DFT results

formula; system; functional; remark; O 1s BE shift (initial state only) vs. mean O BE of the defect-free film [eV]; initial-state O 1s core-level shift (CLS) from the same atom's binding energy in the pristine structure [eV]
amorphous InGaZnO4 (cooled at 270 K/ps); "O atom (bonded to 2 In and 1 Zn; 2.78 Å from the defect) at an O vacancy holding one H (charge +1; as H on metal; the missing O was bonded to 1 In, 1 Ga and 2 Zn; nearest metals Ga at 1.9 Å, In at 2.2 Å, Zn at 2.3 Å, Zn at 2.5 Å and Zn at 3.6 Å)"; r²SCAN; "not checked against measurements; a learned potential made the glass; includes a lasting rearrangement of the glass; without the cell's charged background, about 0.2 eV higher per unit of positive charge; with the core hole its sign may differ"; -0.17; -0.26